First-principles data

[DD-r2SCAN] orthorhombic hafnium oxide (Pca2₁), Sc(Hf)-N(O), lowest-energy configuration for each charge state (remark: the supercell may bias an open shell's anisotropy; not checked against measurements): linear strain dependence of the formation energy under in-plane biaxial tension on (001), defect charge +1, Fermi level pinned at the valence band edge = -23 meV/%, ∂E_form/∂ε for [100] uniaxial loading with free lateral relaxation, tensile strain positive, charge +1, Fermi energy at the VBM = 30 meV/%
[HSE] alpha-alumina (R3̄c), Zr(Al)-Mg(Al), lowest-energy configuration for each charge state (remark: the supercell may bias an open shell's anisotropy; not checked against measurements): linear strain dependence of the formation energy under in-plane biaxial tension on (001), defect charge +1, Fermi level pinned at the valence band edge = -360 meV/%, lowest slope of formation energy vs. tensile strain among defect orientations, uniaxial stress along [100], charge +1, Fermi level at the valence band maximum = -140 meV/%, max. dE_f/dε over orientations (uniaxial stress ∥ [100], tensile ε > 0, q = +1, EF = E_VBM) = -119 meV/%